Computed values

With r2SCAN+rVV10//rev-vdW-DF2, we obtain for CH$_3$Cl adsorbed on C54-TiSi$_2$(111) with Si termination (remark: the same calculation in rev-vdW-DF2 missed its lab check) an adsorption energy E$_{ads}$ (negative = bound) of -0.34 eV and a formation energy relative to CH$_4$(g), HCl(g) and H$_2$(g) of 0.60 eV. With rev-vdW-DF2, we obtain for Ru(hfac)2(CO)2 adsorbed on Ru(0001) (hfac: hexafluoroacetylacetonate) (remark: this method missed its lab check) an adsorption energy E$_{ads}$ (negative = bound) of -3.35 eV and a formation energy referenced to solid Ru and gas-phase CH$_4$, H$_2$O, HF and H$_2$ of 19.74 eV. With rev-vdW-DF2//r2SCAN+rVV10, we obtain for the CH$_2$F$_2$ adsorption complex on OH-covered amorphous SiO$_2$, with 4.1 OH groups/nm² (adsorbed as the whole molecule, 0.69 per square nanometre) (remark: the same calculation in r2SCAN+rVV10 missed its lab check; one small patch, and a learned potential made the glass; the surface is metastable, as it has a lower form) an adsorption energy (negative if bound) of -0.46 eV. With r2SCAN+rVV10, we obtain for atomic F adsorbed on TiN(111), with a full layer of F in the places of the next N (coverage of 1.08 nm⁻²) (remark: not checked against measurements; an idealized termination; a bond of the surface opens) an adsorption energy (negative if bound) of -4.13 eV and a ΔE$_{ads}$ relative to ½ F$_2$(g) of -3.27 eV.